compound & case & theory & remark & result \\
\hline
gaseous HfH(NMe2) & name: (dimethylamido)hydridohafnium & r2SCAN-D4//ωB97X-D3(BJ) & not checked against measurements & vertical photodetachment energy of the anion 0.37 eV \\
gas-phase ion-pair formation e⁻ + Ge(vinyl)2 → Ge(vinyl)⁺ + C2H3⁻ + e⁻ & - & B2GP-PLYP-D3(BJ)//ωB97X-D3(BJ) & not checked against measurements & thermochemical threshold at 0 K 9.47 eV \\
hydroxylated α-cristobalite SiO$_2$(101) (single silanols, 4.9 OH/nm²) & surface O atom (bonded to Si, and to In of the adsorbate; 0.3 Å below the adsorbate-free surface's top heavy atom) beside the adsorbed product of the step O-InMe2* + O3 → O-InMe(OOOMe)* (earlier: InMe3 binds at O-H and loses Me as CH4), coverage 0.61 per nm² & r2SCAN on r2SCAN+rVV10 geometries & the product may have lower forms & initial-state Bader charge of O (no core hole) -1.49 e; QTAIM charge of O in the presence of the core hole, including the hole's charge -0.84 e \\
2H-WS$_2$ (space group P63/mmc) with N replacing 2.08% of the S atoms (7.7×10²⁰ cm⁻³) & bulk layered crystal, periodic array of neutral dopants, at the undoped r2SCAN+rVV10 lattice, no spin-orbit coupling & r2SCAN on r2SCAN+rVV10 geometries & not checked against measurements & doping-induced shift of the lowest sublevel of the split valence band edge -0.700 eV; VBM spectral weight (lowest split component) 14 %; energy of the second-lowest VBM-derived level in the doped crystal relative to the undoped VBM 0.169 eV; VBM spectral weight (second split component from the bottom) 82 % \\